{"compound": "W2PbBaO8", "space_group": "P2", "method": "r²SCAN", "magnetic moment [μB/atom]": 0.00}
{"compound": "SnEu2F6", "space_group": "I4/mmm", "method": "r2SCAN+rVV10", "remark": "the magnetic order is undecided", "magnetic moment [μB/atom]": 1.55}
{"compound": "niobium(V) oxynitride", "space_group": "I4_1md", "method": "optB86b-vdW", "magnetic moment [μB/atom]": 0.00}
{"compound": "wurtz-stannite GaCd2AgSe4", "method": "HSE06+D3", "magnetic moment [μB/atom]": 0.00}
{"compound": "ThPd5", "space_group": "C2/m", "method": "r²SCAN", "magnetic moment [μB/atom]": 0.00}
{"compound": "Hf3BaS6", "space_group": "C2/m", "method": "PBEsol", "magnetic moment [μB/atom]": 0.00}
{"compound": "BiBa4NTe", "space_group": "I4mm", "method": "r2SCAN+rVV10", "magnetic moment [μB/atom]": 0.00}
{"compound": "hypochlorous anhydride", "space_group": "I4_1/amd", "method": "vdW-DF3-opt2", "magnetic moment [μB/atom]": 0.00}
{"compound": "Li2La3O6", "space_group": "Fmmm", "method": "r²SCAN", "remark": "the magnetic order is undecided", "magnetic moment [μB/atom]": 0.00}
{"compound": "Sn2In2Te5", "space_group": "P-3m1", "method": "r²SCAN", "magnetic moment [μB/atom]": 0.00}
{"compound": "Ti2N2IBr", "space_group": "Pmm2", "method": "r2SCAN+D4", "magnetic moment [μB/atom]": 0.00}
{"compound": "PtPr", "space_group": "Pnma", "method": "r2SCAN+rVV10", "remark": "4f moments left out", "magnetic moment [μB/atom]": 0.00}